Calculated properties

| crystal | symmetry | system | theory | remark | result | measured |
|---|---|---|---|---|---|---|
| AlIn2N3 | Cm | - | HSE06 | - | computed widest DOS gap near the Fermi level E_F 1.637 eV; computed energy gap between occupied and unoccupied states 1.637 eV | - |
| rutile GeO2 | P42/mnm | (100) surface, 6.6 Å film | PBEsol | - | surface energy per unit area 1.10 J m-2 | - |
| Al2AsP | P3m1 | germanium-on-phosphorus substitution, under +1.2% of biaxial strain in the (0001) plane, 1 in 9 | PBEsol+D3(BJ) | doubtful: it includes the strain energy of another functional's geometry | energy of substitution 2.12 eV | - |
| MoSe4Sn | P21/m | - | LDA | - | density of states within about 0.4 eV of the Fermi energy 0.392 states/eV per atom | - |
| zinc-blende GaSb | F-43m | (110) surface, 17.3 Å film | r2SCAN | - | computed E_g^dir 0.882 eV | bulk GaSb (zincblende, F-43m): band gap = 0.67 eV (300 K) |
| NbRu2Al | P4/mmm | (110) surface, 4.4 Å film | PBE | - | work function 4.55 eV | - |
| GeSc2Te4 | I-4m2 | (100) surface plane, 5.9 Å film | LDA | - | computed E_g^dir 1.098 eV | - |
| O4Sn3Zn | P4mm | - | rev-vdW-DF2 | - | a-axis lattice constant 3.869 angstrom; cell length c 9.442 angstrom; ρ_calc 5.704 g cm⁻³; nearest-neighbor distance averaged over all atoms 2.157 angstrom; average bond length from Zn to its 4 closest atoms 2.007 angstrom | - |
| Ge2Sc2Te5 | P-3m1 | - | r2SCAN0 | - | computed widest DOS gap near the Fermi level E_F 1.709 eV; computed energy gap between occupied and unoccupied states 1.709 eV | - |
| ScInSiGeO7 | P1 | neutral O interstitial, 33-atom cell, from the pure elements | SevenNet-0 (machine-learned potential) | - | formation energy 1.56 eV | - |
| Pt2GeSi | - | (001) film, about 11 Å thick (on the ordered crystal's own axes), with Pb for the outermost Si | PBEsol | - | work function 3.88 eV | - |
| C (carbon) | Fmmm | substitutional oxygen atom, 1 in 48 | HSE06 | doubtful: the moment doesn't fit the electron count, so bands are partly filled on this k-mesh | computed energy gap between occupied and unoccupied states 0.000 eV; net spin magnetisation per cell 0.500 μ_B; largest atomic spin magnetic moment 0.067 μ_B | - |
| Ga2O3 | R-3 | (11-20) surface, 5.1 Å film | HSE06@PBE | - | electron affinity χ 4.86 eV | Ga2O3 (β): electron affinity = 4 eV (bulk) |
| TiIrO4 | I-4m2 | (100) surface, 5.8 Å film | PBE | - | surface energy per unit area 0.82 J m-2 | - |
| trigonal antimony triiodide | - | sheet, 1 layer | r2SCAN | - | electron affinity χ 3.86 eV | - |
| Ag3BiIn2O6 | C2/m | (010) surface plane, 10.2 Å film | PBEsol | - | surface energy per unit area 0.81 J m-2 | - |